ωB97X-D3(BJ) predicts that gaseous La(OH)(OEt)2⁻ (doublet, anion of: diethoxo(hydroxo)lanthanum) has a Hirshfeld charge on the La atom of 0.27 e, a Hirshfeld charge on the hydroxo ligand of -0.40 e, a Hirshfeld charge on each ethoxo ligand of -0.43 e, a Hirshfeld spin population on the La atom of 0.95, a Hirshfeld spin population on the hydroxo ligand of 0.01 and a Hirshfeld spin population on each ethoxo ligand of 0.02.